We ran DFT-HSE06 on a pair made of an Y substitutional on Hf and the Cu interstitial in monoclinic hafnia (charge +1, spin 1/2, about C1 symmetry, nucleus: Y with 7 O at 2.16 to 2.34 Å, part of the defect, 3.0 Å from the atom with the most spin) and found that its net spin on the atom (in its Voronoi cell) is -0.002 electrons, its net p spin on the atom (in its PAW sphere) is -0.001 electrons and its net d spin on the atom (in its PAW sphere) is -0.003 electrons.
When an Ir substitutional on Si in 4H-silicon carbide (4H polytype, charge 0, spin 1/2, on the hexagonal site of Si, about Cs symmetry, nucleus: Si with 4 C at 1.88 to 1.89 Å, 3.11 Å from the atom with the most spin) is calculated with DD-PBE0 on HSE06 geometries, the net spin on the atom (in its Voronoi cell) is 0.025 electrons.